acetic acid adsorbed on bare NiSi(010), in the setting Pnma, whose b is the shortest axis, coverage 0.89 per nm², reacted: split into C2H3O (on Ni and Si) and OH (on Si), 1 C-O bond opened by r²SCAN+rVV10 (remark: not checked against measurements; the thin slab distorts; the surface is metastable, as it has a lower form; other products may be lower) → adsorption energy with surface reaction, referenced to the gas-phase molecule (exothermic negative) -2.81 eV
α-Al$_2$O$_3$ (0001) (hydroxylated, bridging OH: 15.3 nm⁻²), Al atom (in CH3Al; bonded to C, and to 3 O of the surface) of the adsorbed product of the step O-H* + O-AlMe2* → (O)2AlMe* + CH4 (earlier: AlMe3 monomer binds at O-H and loses Me as CH4), coverage = 0.73/nm2 by PBEsol ΔSCF on r²SCAN+rVV10 geometries (remark: its lab check passed, but had no case like this; its calibration, in a metal, may not carry over; the product may have lower forms) → Al 2p3/2 binding energy (referenced to the vacuum level of the adsorbate-free surface, calibrated to one measured line) 77.27 eV
Rh [Fm-3m], free-standing 2.2 nm thick (111) film, 10 atomic layers, 300 K, current along [10-1] by RPBE on rescaled r²SCAN geometries (remark: not checked against measurements; functionals differ widely on its moments) → G$_{ball}$/W 52.3 G₀/nm, area-normalized ballistic conductance 1.82 ×10¹⁵ S/m², conductance per unit cross section relative to bulk in the ballistic limit 0.805, bulk-normalized conductivity (CRTA, same τ as bulk) 0.647
amorphous In-Zn-O with In:Zn = 5:1, O atom (bonded to 4 In; 3.07 Å from the defect) at interstitial H (charge +1; as a hydroxyl; nearest metals In at 2.5 Å, In at 2.7 Å, In at 2.8 Å, In at 2.8 Å and In at 2.9 Å) by DFT (r2SCAN) (remark: not checked against measurements; a learned potential made the glass; without the cell's charged background, about 0.2 eV higher per unit of positive charge; with the core hole its sign may differ) → ΔE$_B$(O 1s, initial state) with respect to the pristine-film O average 0.03 eV, O 1s BE shift (initial state only, same atom, defective minus pristine) -0.05 eV
gas-phase reaction PtF5 → PtF4 + F by r²SCAN-D4//PBE0-D3(BJ) (remark: not checked against measurements; spin-orbit coupling is treated only roughly) → bond dissociation enthalpy (BDE) at 298 K 153.7 kJ/mol
clean CoSi$_2$(111) surface with Si–Co–Si trilayer termination, surface Si atom (bonded to 3 Co and 2 Si, and to Cl and Ti of the adsorbate; level with the adsorbate-free surface's top heavy atom; one of 2 alike) beside intact adsorbed TiCl4, coverage = 0.91/nm2 by r²SCAN on r²SCAN+rVV10 geometries (remark: at best metastable, as a reacted form is lower) → ground-state Bader charge of Si 0.83 e, QTAIM charge of Si in the presence of the core hole, including the hole's charge -0.11 e
As substituting for one Ir atom 4.6 Å beneath the stepped Ir(211) surface by rev-vdW-DF2 (remark: this method missed its lab check on pure metals) → formation energy of substitutional As at the Ir site relative to AsH$_3$(g) − 3/2 H$_2$(g) and Ir(s) 0.76 eV
the gas-phase dissociation MoH(CO)2⁺ → Mo(CO)2⁺ + H by ωB97M-V//ωB97X-D3(BJ) (remark: not checked against measurements; a ground state's spin is unsure) → fragmentation energy at 0 K 2.20 eV
gaseous FeI2(CO)2, name: dicarbonyldiiodoiron by ωB97M-V//ωB97X-D3(BJ) (remark: not checked against measurements; probably a little low, as the bonds to iodine come out too short) → vertical detachment energy of the anion 3.30 eV
dissociative attachment process e + SiH$_3$O → O⁻ + SiH$_3$ in the gas phase, parent molecule: siloxy radical by B2GP-PLYP-D3(BJ)//ωB97X-D3(BJ) (remark: not checked against measurements) → thermochemical reaction threshold ΔE(0 K) 3.12 eV
free pair of neutral lithium and magnesium atoms, most stable electronic state found, E = 0 for the dissociated atoms by scalar-relativistic LDA (remark: not checked against measurements) → interaction energy at a separation of 2 Å 1.033 eV, interaction energy at a separation of 2.2 Å 0.371 eV, interaction energy at a separation of 2.4 Å -0.022 eV, interaction energy at a separation of 2.6 Å -0.234 eV
a-SiCN:H (21 at.% H, Si$_{46}$N$_{32}$C$_{26}$H$_{28}$), reaction Si-H + HF → Si-F + H2 of one molecule with one Si-H bond, one site selected for low final-state energy, d(Si–H) = 1.48 Å, attacked Si with 1 H and 3 N neighbors, leaving H with 1 Si by transition-state theory on r²SCAN+rVV10 (remark: not checked against measurements; the glass is a bond-switching model; no tunnelling or back reaction) → log10 of the frequency factor in s⁻¹ at 25 °C, zero-point term included 14.0, log10 of the frequency factor in s⁻¹ at 400 °C, zero-point term included 13.3, log10 of the frequency factor in s⁻¹ at 900 °C, zero-point term included 13.1
rock-salt MgO supercell with 4 of its 16 Mg atoms replaced by Be, one special quasirandom structure, (111) film biaxially strained by +1%, space group P1, pseudocubic a ≤ b ≤ c by PBEsol on r²SCAN+rVV10 geometries (remark: not checked against measurements; for one orientation of the dopants) → site-averaged aa component of the O Born effective charge tensor -1.94 e, bb component of the Born effective charge tensor averaged over O sites -1.95 e, ⟨Z*$_{cc}$⟩ of O -1.94 e
BN [F-43m], point defect Si$_{\mathrm{i}}$ by hybrid DFT (HSE06) (remark: a lower state may be missing; this method missed its lab check) → max. stable charge state q 4 e
MoSi$_2$N$_4$ (monolayer, free-standing), defect: V_Si by dielectric-dependent range-separated hybrid r²SCAN (remark: a further charge may be stable) → stable defect charge q (E$_F$ = midgap) -1 e, upper limit of the stable charge-state range 0.00 e, q$_{min}$ (stable charge states) -2 e
non-crystalline Ta$_2$O$_5$ with 4.7 surface OH groups per square nanometer, reaction Ru(tmm)(CO)3 → Ru(tmm)(CO)2* + CO (Ru(tmm)(CO)3 = tricarbonyl(trimethylenemethane)ruthenium) at a full inhibitor layer of ethanol (bound by EtOH + OH* → C2H5O* + H2O; 4.7 per nm²), less one molecule per cell,, in-plane cell area 1.27 nm², pressure of the gas 10 Pa by transition-state theory on rev-vdW-DF2//r²SCAN+rVV10 (remark: not checked against measurements; a higher saddle may lie on the way; from a constrained structure, not a true saddle; one patch of a glass that a learned potential made; the constraint may raise the top; the slab has a lower form; with estimated vibrations) → log10 of the site-normalized net reaction rate in s⁻¹ at 150 °C, with competing channels neglected -37.3, log10 of the site-normalized net reaction rate in s⁻¹ at 250 °C, with competing channels neglected -30.4, log10 of the site-normalized net reaction rate in s⁻¹ at 350 °C, with competing channels neglected -25.6
W [Im-3m], under uniaxial compression along [110], all other stress components relaxed by RPBE (remark: not checked against measurements) → ideal compressive strength (first maximum of the true stress) 35.5 GPa, compressive engineering strain at peak stress 11.1 %
an O vacancy with added 2 H near the interface of HfO2/SiO2 on Si0.75Ge0.25(001) strained to Si, 0.1 Å into the amorphous SiO2 from interface 1, the upper (001) face of Si0.75Ge0.25 against SiO2 by hybrid DFT (HSE06) (remark: one site in one model; the passivant doesn't stay bonded at the defect; this method missed its lab check) → isotropic Si-29 hyperfine coupling constant of the atom with the largest spin density, charge state +1 -365.6 MHz
gas-phase dissociative electron attachment e⁻ + Sn(iPr)(NMe2)3 → Sn(NMe2)3 + iPr⁻ by r²SCAN-D4//ωB97X-D3(BJ) (remark: not checked against measurements) → thermochemical reaction threshold ΔE(0 K) 2.24 eV
polar orthorhombic (Pca21) Hf0.5Zr0.5O2 with Zn on 6.25% of the cation sites and compensating vacancies on 3.12% of the O sites, stress-free, one quasi-random Hf15Zr15Zn2O62 cell, uniform polarization reversal with oxygen crossing the cation planes, through Pbcm by DFT (PBEsol) (remark: the same calculation in r2SCAN+rVV10 missed its lab check; real films switch at far lower fields) → theoretical intrinsic coercivity from the steepest slope of the polarization-reversal path, forward 21.0 MV/cm, intrinsic E$_c$ from the steepest slope of the path (backward) 14.3 MV/cm
gaseous Al(allyl)Me2, name: (allyl)dimethylaluminium by r²SCAN-D4//ωB97X-D3(BJ) (remark: not checked against measurements) → vertical ionization energy 8.40 eV, adiabatic ionization potential 7.62 eV
the aqueous conversion of [Zn(C4H2O4)(H2O)5] (octahedral, singlet, ligand bound by 1 carboxyl O) to [Zn(C4H2O4)(H2O)3] (trigonal bipyramidal, singlet, ligand bound by 2 carboxyl O), balanced by liquid water; ligand, in any protonation state: maleate by r²SCAN-D4/SMD//B3LYP-D4 with no outer waters (remark: not checked against measurements) → ΔG°(25 °C) 6.6 kJ/mol
amorphous In-Zn-O with In:Zn = 1:2, Zn atom (bonded to 4 O; 3.05 Å from the defect) at interstitial H (charge -1; as H on metal; nearest metals Zn at 1.5 Å, In at 2.2 Å, Zn at 2.5 Å, In at 2.6 Å and Zn at 2.8 Å) by LAK on r²SCAN geometries (remark: such values missed their lab check; a learned potential made the glass; usually not the lowest form at this charge; includes a lasting rearrangement of the glass) → QCC C_Q for Zn-67 11.5 MHz
the gas-phase dissociative ionization e⁻ + HNiPr2 → CH3CHNHCH(CH3)2⁺ + CH3 + 2 e⁻, parent molecule: diisopropylamine by CCSD(T)//ωB97X-D3(BJ) → thermochemical reaction threshold ΔE(0 K) 8.55 eV